Computed values

[r²SCAN+rVV10] antipolar orthorhombic (Pbca) HfO2 with Ba on 3.12% of the cation sites and compensating vacancies on 1.56% of the O sites, clamped to the polar phase's (001) plane at +2% biaxial strain, in its own lowest orientation, one quasi-random Hf31BaO63 cell: average Bader charge of Ba = 1.54 e, average Bader charge of Hf = 2.73 e, average Bader charge of O = -1.37 e